DFT results

polar orthorhombic (Pca21) Hf0.5Zr0.5O2 with La on 12.5% of the cation sites and compensating vacancies on 3.12% of the O sites (σ = 0, single SQS configuration, Hf14Zr14La4O62) was studied in r2SCAN+rVV10, where its mean Bader charge on La atoms equals 2.15 e, its mean Bader charge on Hf atoms equals 2.72 e, its mean Bader charge on Zr atoms equals 2.67 e and its mean Bader charge on O atoms equals -1.36 e.
Within r²SCAN, H interstitial in amorphous In-Ga-O (In:Ga = 1:2) (charge -1, H coordinated to Ga at 1.52 Å, nearest-neighbour O of H at 2.38 Å) (remark: a learned potential made the glass; this method's wavenumbers just missed their lab check) is found to have an ω_max of H (harmonic) of 2101 1/cm and a Bader charge of the hydrogen atom of -0.35 e.
Within RPBE ΔSCF on r2SCAN+rVV10 geometries, a Cl atom (bonded to 3 W of the surface) of reacted AlMe2Cl (split into C2H6Al (on W) and Cl (on W)) on bare (110)-oriented tungsten surface (θ = 0.88 nm⁻²) (remark: its lab check passed, but had no case like this; other products may be lower) is found to have a Cl 2p3/2 core-electron binding energy (CEBE) from E_F on a scale anchored to one measured line of 199.70 eV.
gaseous TiCl2(NH2)2 (name: diamidodichlorotitanium) was studied in ωB97M-V//ωB97X-D3(BJ), where its Ti 3d weight in the excess-electron MO of the relaxed anion equals 80 %, its Cl 3p weight in the excess-electron MO of the relaxed anion equals 8 %, its H 1s weight in the excess-electron MO of the relaxed anion equals 4 %, its residual weight of the relaxed anion's extra-electron orbital after projecting out the occupied free-atom shells equals 7 % and its RMS radius of the excess-electron orbital in the relaxed anion equals 1.2 Å.
Within PBEsol ΔSCF on r2SCAN geometries, Br_{O} in B4 ZnO (charge +1, atom: Zn with 3 O at 1.92 to 1.93 Å and 1 Br at 2.46 Å, 2.5 Å from the defect) (remark: such values missed their lab check, which had only other elements) is found to have a Zn 2p core-level shift (CLS) referenced to the ideal bulk crystal of 0.90 eV.
the fragmentation of surface-bound CH2NCH into CH2 and HCN adsorbates on NiSi(010) (Ni and Si in the terminating layer, unit cell edges b < a < c) was studied in rev-vdW-DF2, where its d_TS(N-C), breaking bond equals 2.35 Å, its ν_imag of the transition state (magnitude, slab frozen) equals 226 1/cm, its net adsorbate charge at the transition state from Bader analysis equals -2.06 e and its ZPVE correction to the forward barrier height equals -0.11 eV.
the gas-phase proton-transfer reaction AlH(CH3)2 + HCOOH → Al(HCOO)(CH3)2 + H2 was studied in CCSD(T)//ωB97X-D3(BJ) (remark: the same calculation in ωB97M-V missed its lab check on activation energies; part of the path wasn't followed, so the barrier may be higher), where its H(TS) − H(separated reactants) at 298 K on the singlet (S = 0) surface equals -105.8 kJ/mol.
An Al atom (bonded to 3 Br, and to 3 O of the surface) of intact adsorbed AlBr3 on hydroxylated α-Al2O3(0001) surface with 15.3 bridging OH groups per nm² (θ = 0.73 nm⁻²) was studied in PBEsol ΔSCF on r2SCAN+rVV10 geometries (remark: its lab check passed, but had no case like this), where its binding energy offset of the aluminum 2p3/2 photoemission peak from the substrate's own peak equals 1.22 eV.